[LC-ωPBE-D3(BJ)/SMD//B3LYP-D4] breaking of the Sn-O bond in a cluster model of SnO2, Sn(OH)3-OSn(OH)3, on reaction with HF2⁻ in the aqueous phase, 4 further explicit waters, etchant at 1 mol/L, a path on which the metal first binds the new group (remark: this method missed its lab check; the change with temperature is unreliable; the metal has fewer neighbors than in many solids, so may react far more easily than its film; the metal may hold too few waters; ωB97M-V's barriers on metals are below measured ones; forms with a further bridge, which can be much lower, were left out): log10 of the Eyring rate per bond in s⁻¹ (80 °C, 1 mol/L of etchant) = 4.8
[DD-PBE0 + transition-state theory with r2SCAN prefactors] an O vacancy in amorphous In-Nb oxide (In:Nb = 5:1), mean over sites (remark: a learned potential made the glass; not checked against measurements; leaves out hops that are too fast for the theory, which lowers the mean): log10 of the lowest-barrier hop's rate per second (charge +2, the vacancy moves, at 100 °C) = 5.0, log10 of the lowest-barrier hop's rate per second (charge +2, the vacancy moves, at 250 °C) = 6.9, log10 of the lowest-barrier hop's rate per second (charge +2, the vacancy moves, at 400 °C) = 8.2
[HSE06] CuAu-I ordered InGaAs2, niobium on the gallium site, an ordered alloy, in its lowest form at each charge (remark: not checked against measurements): relaxation volume (charge 0) = 7.6 Å³, slope of the formation energy with tensile biaxial strain in the (001) plane (charge 0) = -46 meV/%, slope of the formation energy with tensile strain under uniaxial stress along [100] of the tetragonal cell (charge 0) = -23 meV/%
[LAK on r2SCAN geometries] a-InGaO (In:Ga = 2:1), H atom (neighbours Ga at 1.77 Å (which has 4 O), In at 1.88 Å (5 O); nearest O at 2.21 and 2.34 Å) at interstitial H (charge -1; as H on metal; nearest metals Ga at 1.8 Å, In at 1.9 Å, Ga at 2.5 Å, Ga at 2.9 Å and Ga at 3.1 Å) (remark: such values missed their lab check, which had only other elements; a learned potential made the glass; usually not the lowest form at this charge; the sign means little, as η is near 1): quadrupole coupling C_Q of ²H = 0.038 MHz, field-gradient asymmetry η = 0.98